Calculations on diffusion of the interstitial C along the coincidence interface of RhAl(110) with O-terminated α-quartz SiO2(0001) (matched at 10:6 surface cells, rotated by 0°, SiO2 strained by 0.9% and -1.1%) with GGA-PBEsol (remark: the same calculation in r2SCAN missed its lab check; an idealized interface; metastable, as the host can rebuild around the defect) yield a segregation energy from the same defect in bulk RhAl (negative if bound) of -3.94 eV.